optB88-vdW gives As_Si in TiRuSi (space group No. 62) (1/8 substitution) an average DOS within approximately ±0.4 eV of the Fermi level of 0.598 states/eV per atom.
PBEsol gives Ga5P2As3 (space group Imm2) an electron effective mass m* of 0.06 m_e.
HSE06 gives the (10-10) surface of PtAs (space group No. 194) (10.1 Å thick film) an E_vac − EF of 4.9 eV.
r²SCAN+D3(BJ) predicts that Bi substituting for S (site 2 of 3) in MoVS3Se (space group Pmm2) (1 in 12) has a substitution energy E_sub of 2.1 eV.
HSE06+D3(BJ) gives Sb_Se^0 (6-fold site) in Sb2Se (space group No. 164) (36-site supercell, μ_Sb at the Sb-rich limit) (remark: doubtful: it includes the strain energy of another functional's geometry) a formation enthalpy of 0.5 eV.
r²SCAN+SOC predicts that Vac_Al^0 (site 1 of 2) in Nb12Al3Sn (space group No. 47) (32 atoms per supercell, pure elements as reference) (remark: doubtful: it includes the strain energy of another functional's geometry) has a formation enthalpy of 4.1 eV.
LDA+U gives Cu2CoSiO5 (space group No. 12) (remark: doubtful) a maximum site-projected spin moment of 2.623 μ_B.
PBEsol predicts that CrMn2Co (space group No. 123) (remark: doubtful) has a lattice constant a of 2.849 Å, a c lattice constant of 5.534 Å, a density of 8.163 g/cm3, an average distance from each atom to its closest neighbor of 2.440 Å and a minimum atomic pair distance r_min of 2.436 Å.
r²SCAN+rVV10 predicts that Ru_Ga^0 in Ti5Ru4Ga (space group No. 123) (40 atoms per supercell, pure elements as reference) has a formation enthalpy of -0.9 eV.
r2SCAN gives Bi_Se (next to 1 Y) in Ba2YInSe5 (space group No. 4) (1/20 substitution) a substitution energy E_sub of 3.6 eV.
LDA predicts that Vac_In^0 in YScInN3 (space group No. 44) (cell size N_atoms = 30) (remark: doubtful: the moment doesn't fit the electron count, so bands are partly filled on this k-mesh) has a total spin magnetic moment of the cell of 0.793 μ_B and a maximum site-projected spin moment of 0.079 μ_B.
PBEsol gives a (11-20)-cut slab of ordered Cs0.8K0.2H (slab thickness of about 9 Å, surface indexed in the ordered cell) a conduction band minimum below the vacuum level of 0.8 eV.
PBEsol predicts that Vac_Zr^0 (next to 1 Nb, 12 Zn and 3 Zr) in HfZr2NbZn8 (space group No. 8) (36 atoms per supercell, pure elements as reference) has a formation enthalpy of 2.1 eV.
HSE06 gives the (100) surface of Ti2C (space group No. 62) (19.8 Å thick film) (remark: doubtful: it includes the strain energy of another functional's geometry) a surface energy of 2.9 J m-2.
r²SCAN+rVV10 predicts that Sn_Pt^0 in ScPtNiSn (space group No. 216) (cell size N_atoms = 32) has an average DOS within approximately ±0.4 eV of the Fermi level of 0.476 states/eV per atom.
LDA predicts that Zr_Zn in stannite Cu2ZnGeTe4 (1/4 substitution) (remark: doubtful) has a total spin magnetic moment of the cell of 0.348 μ_B and a maximum site-projected spin moment of 0.097 μ_B.
mBEEF gives La2Pt3NiIn2 (space group No. 156) an average DOS within approximately ±0.4 eV of the Fermi level of 0.520 states/eV per atom.
r2SCAN predicts that Hf_Zr in ZrPtGa (space group No. 190) (1/12 substitution) has a substitution energy E_sub of 0.1 eV.
PBEsol gives Ba2In6Sn (space group No. 164) a lowest optical-branch frequency at the BZ center (negative for an imaginary mode) of 42.22 cm^-1.
GAM gives Y6AsSe5 (space group No. 12) (remark: doubtful: it includes the strain energy of another functional's geometry) a formation energy of -1.2 eV per atom.
r²SCAN+D3(BJ) gives Vac_Zr^0 in Mg2ZrTiN4 (space group No. 10) (cell size N_atoms = 48) (remark: doubtful: the moment doesn't fit the electron count, so bands are partly filled on this k-mesh) a total spin magnetic moment of the cell of 2.682 μ_B and a maximum site-projected spin moment of 0.543 μ_B.
r2SCAN predicts that Ga_i^0 in Ca2ZnGa4Al3 (space group No. 115) (30 atoms per supercell, pure elements as reference) has a formation enthalpy of 2.4 eV.
PBEsol gives the (110) surface of Sr3In4Ge2 (space group No. 12) (17.2 Å thick film) an average DOS within approximately ±0.2 eV of the Fermi level of 0.232 states/eV per atom.
PBEsol predicts that the (110) surface of ScNiAl4 (space group No. 11) (3.8 Å thick film) (remark: doubtful) has an average DOS within approximately ±0.2 eV of the Fermi level of 0.690 states/eV per atom.
PBEsol gives NiBi2O6 (space group No. 136) a V/N of 13 Å^3/atom.
HSE06 gives Sr_La in LaYO3 (space group No. 187) (1/6 substitution) (remark: doubtful: it includes the strain energy of another functional's geometry) a substitution energy E_sub of 4.4 eV.
PBEsol predicts that the (010) surface of ordered GeS0.5Te0.5 (space group No. 11) (6.0 Å thick film) has an ionization potential (IP) of 4.8 eV.
r²SCAN+SOC gives the (010) surface of Sr3InAlSi2 (space group No. 44) (11.9 Å thick film) (remark: doubtful: it includes the strain energy of another functional's geometry) a surface energy of 0.9 J m-2.
HSE06 gives In3NSb2 (space group No. 119) an average DOS within approximately ±0.4 eV of the Fermi level of 0.140 states/eV per atom.
r2SCAN predicts that Sn substituting for Ni in LaNiO2 (space group P4/mmm) (1 in 8) has an average DOS within approximately ±0.4 eV of the Fermi level of 0.130 states/eV per atom, a spin polarization near EF of -13.21 %, a total spin magnetic moment of the cell of 1.967 μ_B and a maximum site-projected spin moment of 1.147 μ_B.
MS0 predicts that the (11-20) surface of LiCrSe2 (space group No. 164) (10.9 Å thick film) (remark: doubtful: it includes the strain energy of another functional's geometry) has a surface energy of 0.8 J m-2.
PET-OMat-S (machine-learned potential) gives the (100) surface of PtPd2Ag6 (space group No. 12) (12.7 Å thick film) a surface energy of 1.1 J m-2.